{"compound": "the Si-terminated fluorite CoSi2(111) / 11.4 F atoms per nm² / Si-terminated fluorite CoSi2(111) junction", "system": "listed from the bottom up, close-packed rows parallel, the two leads aligned", "method": "PBEsol + Landauer transport", "remark": "the same calculation in r2SCAN missed its lab check on sharp joins of pure metals; an idealized interface; tunneling, so only an order of magnitude; a lower structure may exist", "resistance-area product [fΩ m²]": 167, "average electron reflection coefficient [%]": 99.3, "Landauer–Büttiker conductance per unit area [×10¹⁵ S/m²]": 0.005941}
{"compound": "amorphous oxide with a metal composition of In:Ga:Zn = 3:1:1", "system": "Ga atom (bonded to 4 O at 1.84 to 2.00 Å), pristine, quenched model 4", "method": "LAK on r2SCAN geometries", "remark": "such values missed their lab check; a learned potential made the glass", "⁷¹Ga NMR quadrupolar coupling parameter C_Q [MHz]": 24.8}
{"compound": "Hf2Zn", "space_group": "I4/mmm", "system": "at the r2SCAN equilibrium geometry", "method": "HSE06 hybrid DFT", "ρλ along the a axis at constant λ [×10⁻¹⁶ Ω m²]": 10.8, "product of bulk resistivity and electron mean free path for current along c, with constant mean free path [×10⁻¹⁶ Ω m²]": 22.6, "resistivity-mean free path product ρλ in the constant-λ approximation (from the orientationally averaged conductivity) [×10⁻¹⁶ Ω m²]": 13.1}
{"compound": "isolated neutral Kr–Os diatomic system", "system": "in the lowest electronic state located", "method": "scalar-relativistic r2SCAN", "energy of the next electron configuration found above the lowest at 0.35 Å separation [eV]": 0.03, "energy of the next electron configuration found above the lowest at 0.9 Å separation [eV]": 0.99, "energy of the next electron configuration found above the lowest at 1 Å separation [eV]": 0.09, "energy of the next electron configuration found above the lowest at 1.1 Å separation [eV]": 0.92, "energy of the next electron configuration found above the lowest at 1.2 Å separation [eV]": 0.94, "energy of the next electron configuration found above the lowest at 1.3 Å separation [eV]": 0.97}
{"compound": "reaction Hf(N(CH3)2)2(NH)* → Hf(N(CH3)2)2N* + H* on Hf/N-terminated HfN(100)", "method": "harmonic transition-state theory on rev-vdW-DF2", "remark": "this method missed its lab check on barriers; the program warned about an electronic state", "log10 k_fwd (s⁻¹) at 200 °C": -0.3, "log10 k_fwd (s⁻¹) at 300 °C": 2.0, "log10 k_fwd (s⁻¹) at 400 °C": 3.6, "log₁₀(k_−1/s⁻¹), reverse step, per site with θ = 1 for each reacting adsorbate, T = 300 °C": 0.8}
{"compound": "otherwise H-covered Si(110)", "system": "reaction SnH3* → SnH* + H2(g) (elimination from an adsorbed fragment; the group's H leaves with one of its own H atoms) at two bonded surface atoms (Ge-SnH3 and Ge-H), 1.25 nm² cell", "method": "transition-state theory on r2SCAN+rVV10", "remark": "not checked against measurements; a higher saddle may lie on the way; the surface rearranged as it relaxed", "log10 of the rate constant in s⁻¹ at 400 °C": 3.2, "log10 of the rate constant in s⁻¹ at 600 °C": 5.5, "log10 of the rate constant in s⁻¹ at 800 °C": 6.9, "log10 of the rate constant in s⁻¹ at 1000 °C": 7.9}
{"compound": "unsupported (01-12) slab of corundum-type α-Al2O3 (space group R-3c) containing 10 cation layers", "system": "4.8 x 4.8 x 13.0 Å reference cell for hkl, uncovered surfaces", "method": "r2SCAN+rVV10", "remark": "not checked against measurements", "layer-averaged bond length for cation layer 1 (layer 1 outermost, both faces averaged) [Å]": 1.852, "layer-averaged bond length for cation layer 2 (layer 1 outermost, both faces averaged) [Å]": 1.910, "layer-averaged bond length for cation layer 3 (layer 1 outermost, both faces averaged) [Å]": 1.891, "layer-averaged bond length for cation layer 4 (layer 1 outermost, both faces averaged) [Å]": 1.898, "layer-averaged bond length for cation layer 5 (layer 1 outermost, both faces averaged) [Å]": 1.899}
{"compound": "sinoite (Si2ON2)", "system": "substitutional Nb impurity at the Si site", "method": "HSE06 hybrid DFT", "minimum Nb–O interatomic distance in charge state -2 [Å]": 1.79, "off-centre displacement of the Nb atom at charge -2 [Å]": 0.73, "minimum Nb–O interatomic distance in charge state -3 [Å]": 1.76, "off-centre displacement of the Nb atom at charge -3 [Å]": 0.76}
{"compound": "amorphous InGaZnO4 (cooled at 3 K/ps)", "system": "O atom (bonded to 1 In, 2 Ga and 1 Zn; to 1 In, 1 Ga and 1 Zn without the defect; 2.60 Å from the defect) at an O vacancy holding one H (charge +1; as H on metal; the missing O was bonded to 3 Ga; nearest metals Ga at 1.6 Å, Ga at 2.1 Å, Ga at 2.7 Å, Ga at 2.8 Å and In at 3.3 Å)", "method": "LAK on r2SCAN geometries", "remark": "such values missed their lab check; a learned potential made the glass; includes a lasting rearrangement of the glass", "¹⁷O quadrupole coupling C_Q (eQV_zz/h) [MHz]": 3.79}
{"compound": "bare TiN(100) surface", "system": "(2,4-dimethylpentadienyl)(ethylcyclopentadienyl)ruthenium adsorbed on a full inhibitor layer of bis(dimethylamino)dimethylsilane (bound by SiMe2(NMe2)2 → SiC4H12N* + C2H6N*; 1.1 per nm²), less one molecule per cell,, surface cell area 1.78 nm²", "method": "transition-state theory on r2SCAN+rVV10", "remark": "not checked against measurements; its electronic state is in doubt; with estimated vibrations", "activation energy for molecular desorption from the Arrhenius equation at 250 °C [eV]": 1.10, "log10(A_des / s⁻¹) for molecular desorption at 250 °C": 18.9, "150 °C rate constant for desorption as the intact molecule, as log10(k/s⁻¹)": 5.8, "250 °C rate constant for desorption as the intact molecule, as log10(k/s⁻¹)": 8.3, "350 °C rate constant for desorption as the intact molecule, as log10(k/s⁻¹)": 10.0}
{"compound": "the Σ33 (554)[1-10] symmetric tilt grain boundary in fcc Cu", "method": "r2SCAN meta-GGA", "minimum Cu-Cu distance [Å]": 2.36}
{"compound": "a Ge dangling bond (backed by three Ge) near the interface of GeO2 on Ge(001)", "system": "1.5 Å into the Ge from interface 2, total charge 0, reaction: Ge• + HF → Ge-F + H", "method": "RPBE", "remark": "one path at one site in one model; the released atom ends up bonded, not free; more than one step, with one saddle converged; the reactants have a lower arrangement; not checked against measurements", "Ea,fwd [eV]": 1.37}
{"compound": "anatase TiO2", "space_group": "I41/amd", "system": "substitutional C impurity at the O site", "method": "HSE06 hybrid DFT", "remark": "this charge state isn't settled", "minimum C–O interatomic distance in charge state +6 [Å]": 1.26, "off-centre displacement of the C atom at charge +6 [Å]": 2.31, "minimum C–Ti interatomic distance in charge state -2 [Å]": 1.88, "off-centre displacement of the C atom at charge -2 [Å]": 0.07}
{"compound": "NiSi2", "space_group": "Fm-3m", "system": "free-standing 0.47 nm diameter [110] nanowire, 5 atoms per repeat, as Ni2Si3, 300 K, current along the wire", "method": "RPBE on rescaled r2SCAN geometries", "remark": "not checked against measurements; its moments gain little, and may vanish with more k-points", "G_ball (ΔEF = -0.2 eV) [G₀]": 3.17, "G_ball (ΔEF = -0.1 eV) [G₀]": 3.33, "G_ball (ΔEF = +0.1 eV) [G₀]": 1.90, "G_ball (ΔEF = +0.2 eV) [G₀]": 1.06}
{"compound": "Ga-Zn-O in the amorphous phase (Ga:Zn at. ratio 1:5)", "system": "Zn atom (neighbours O at 1.87 and 1.89 Å; nearest metal Zn at 2.64 Å; 1.74 Å from the defect) with the most spin in its sphere at an O vacancy (charge +1; the missing O was bonded to 4 Zn; nearest metals Zn at 1.7 Å, Zn at 1.9 Å, Zn at 2.1 Å, Zn at 2.5 Å and Zn at 3.4 Å)", "method": "HSE06 on r2SCAN geometries", "remark": "a learned potential made the glass; this form is never the stable one in HSE06", "s-like net spin within the atom's PAW radius [electrons]": 0.054, "p component of the local spin magnetization in the PAW sphere [electrons]": 0.063, "nd↑ − nd↓ in the atom's PAW sphere [electrons]": 0.015}
{"compound": "the bcc W(110) / about 10 Å of melt-quenched TiN / bcc W(110) junction", "system": "the lowest in energy of 3 small samples, listed from the bottom up, close-packed rows parallel", "method": "RPBE", "remark": "the same calculation in r2SCAN missed its lab check; a learned potential made the glass; the film is partly ordered", "rigid work of separation at the weakest rigid cut [J m⁻²]": 4.10, "W_sep (relaxed) at the weakest rigid cut [J m⁻²]": 2.32, "rigid W_sep of the interface between lower W and TiN [J m⁻²]": 6.40, "rigid work of adhesion of the TiN/top W interface [J m⁻²]": 4.73}
{"compound": "gaseous Al(MeCp)Cl2", "system": "10 Pa in 100 Pa of N2", "method": "unimolecular rate theory on ωB97M-V//PBE0-D3(BJ)", "remark": "this method missed its lab check on main-group rates", "log10 of the upper limit to the total single-step unimolecular decomposition rate in s⁻¹ at 100 °C": -18.4, "log10 of the upper limit to the total single-step unimolecular decomposition rate in s⁻¹ at 200 °C": -11.7, "log10 of the upper limit to the total single-step unimolecular decomposition rate in s⁻¹ at 300 °C": -7.4, "log10 of the upper limit to the total single-step unimolecular decomposition rate in s⁻¹ at 400 °C": -4.3, "temperature where the upper bound to the summed rate of one-step unimolecular decomposition pathways equals 0.01 s⁻¹ [°C]": 500}
{"compound": "slab model of the orthorhombic Pca21 ZrO2 (011) surface (free-standing, 8 cation layers)", "system": "polarization along c, NH3 adsorbed on both sides, 1 per side per 38 Å² surface cell", "method": "PBEsol on r2SCAN+rVV10 geometries", "remark": "not checked against measurements", "E_rel of the parent crystal (reference: bulk monoclinic P21/c) [meV per cation]": 52.3}
{"compound": "SiH2Cl2* → SiH2Cl* + Cl* on Si-terminated C54-TiSi2(111) with 8.8 Br/nm² preadsorbed", "system": "supercell area of 1.36 nm²", "method": "optB88-vdW//rev-vdW-DF2", "remark": "the same calculation in rev-vdW-DF2 missed its lab check on clean surfaces' barriers; the layer has a lower arrangement that the search missed; the surface itself rearranges; counts from the reactant's rearranged layer; the top may be too high, as its layer is in a higher form than the reactant's; the search may have missed a lower arrangement of the layer; may include a further rebuilding of the surface; the layer is metastable; only an estimate, as no saddle converged; it binds differently on the clean surface; the clean surface's value is doubtful", "ΔEa,app (covered − clean), with gas-phase reference states [eV]": 2.82}
{"compound": "gaseous OsCl3⁺", "system": "triplet, cation of: osmium trichloride", "method": "ωB97X-D3(BJ)", "charge on the Os atom from Hirshfeld population analysis (HPA) [e]": 0.49, "Hirshfeld charge on each Cl atom [e]": 0.17, "integrated spin density on the Os atom (Hirshfeld partitioning)": 1.50, "Hirshfeld ρs per Cl atom": 0.17}
{"compound": "H interstitial in an amorphous In-Zn mixed oxide (In:Zn = 5:1 by moles of metal)", "system": "site mean", "method": "r2SCAN meta-GGA", "remark": "a learned potential made the glass; not checked against measurements", "lowest barrier for a single proton hop to another O in the +1 charge state [eV]": 0.65}
{"compound": "Σ61 (650)[001] symmetric tilt grain boundary in diamond-cubic Si", "method": "HSE06 hybrid DFT", "remark": "not checked against measurements; may depend on the cell's size", "W_sep [J m⁻²]": 2.88}
{"compound": "gaseous Co(EtCp)", "system": "name: (ethylcyclopentadienyl)cobalt", "method": "CCSD(T)//ωB97X-D3(BJ)", "remark": "not checked against measurements", "vertical electron affinity (VEA) [eV]": 0.87, "electron affinity (adiabatic) [eV]": 0.84, "vertical detachment energy of the anion [eV]": 0.96}
{"compound": "germanium (space group Fd-3m) with a substitutional thallium concentration of 1.4×10²¹ atoms/cm³ (3.12 at.%)", "system": "periodically repeated neutral dopants, lattice constants fixed at the undoped r2SCAN values, no SOC, L-point conduction band edge", "method": "LAK on r2SCAN geometries", "remark": "the same calculation in HSE06 missed its lab check", "energy upshift ΔE of the fundamental absorption edge [eV]": 0.636, "hole Drude effective mass [mₑ]": 0.326, "plasma energy Ep without background dielectric screening [eV]": 2.41}